Compound & Case & Method & Remark & Bond distance R(O–C) [Å] & d_O-O [Å] & Accepted H-bond length (H···acceptor, O donor) [Å] & Height above the topmost non-hydrogen atom of the adsorbate-free surface [Å] \\
\hline
hydroxylated α-cristobalite SiO2(101) (single silanols, 4.9 OH/nm²) & O atom (in C9H17N2O3Zr; bonded to C and O; accepting an H bond from O) of the adsorbed product of the step O-Zr(C5H5)(NMe2)2* + O3 → O-Zr(C5H5)(NMe2)(NMeCH2-OOOH)* (earlier: ZrCp(NMe2)3 binds at O-H and loses NMe2 as HNMe2), θ = 0.61 nm⁻² & r2SCAN+rVV10 & the product may have lower forms & 1.45 & 1.47 & 1.78 & 1.9 \\